DFT results

r²SCAN shifted to the HSE06 gap predicts that orthorhombic Tb2TiO5 [#62] (remark: 4f levels left out) has a threshold energy for direct absorption of 1 per micrometer of 5.32 eV, a computed absorption threshold measured from the band-gap energy of 0.11 eV, a threshold energy for direct absorption of 10 per micrometer of 5.53 eV, an α_direct at λ = 589 nm of 0.00 per μm and an ideal PCE at 0.5 μm absorber thickness (direct transitions only) of 0.0 %.